Computed values

According to a fit to the RPA's screening (on r2SCAN's bands), Ga3PSe3 (space group C2221) has a range-separation parameter μ of 1.21 Å⁻¹.
According to a fit to the RPA's screening (on r2SCAN's bands), Li2SnS3 (space group C2/c) has a range-separation parameter μ of 1.25 Å⁻¹.
According to a fit to the RPA's screening (on r2SCAN's bands), PbSiSe3 (space group P21/c) has a range-separation parameter μ of 1.17 Å⁻¹.
According to a fit to the RPA's screening (on r2SCAN's bands), BaAgP (space group P63/mmc) has a range-separation parameter μ of 1.25 Å⁻¹.
According to a fit to the RPA's screening (on r2SCAN's bands), CaMg2N2 (space group P-3m1) has a range-separation parameter μ of 1.32 Å⁻¹.
At the a fit to the RPA's screening (on r2SCAN's bands) level, NaScS2 (space group R-3m) shows a range-separation parameter μ of 1.25 Å⁻¹.
According to a fit to the RPA's screening (on r2SCAN's bands), KAg2PS4 (space group I-42m) has a range-separation parameter μ of 1.28 Å⁻¹.
At the a fit to the RPA's screening (on r2SCAN's bands) level, TlCaBr3 (space group Pnma) shows a range-separation parameter μ of 1.18 Å⁻¹.
According to a fit to the RPA's screening (on r2SCAN's bands), CsGaS2-mC16 (space group C2/c) has a range-separation parameter μ of 1.20 Å⁻¹.
At the a fit to the RPA's screening (on r2SCAN's bands) level, Ag2HgI4 (space group I-4) shows a range-separation parameter μ of 1.16 Å⁻¹.
At the a fit to the RPA's screening (on r2SCAN's bands) level, Ca3SbCl9 (space group Pm-3m) shows a range-separation parameter μ of 1.26 Å⁻¹.
According to a fit to the RPA's screening (on r2SCAN's bands), KTl2BSe3 (space group P21/m) has a range-separation parameter μ of 1.15 Å⁻¹.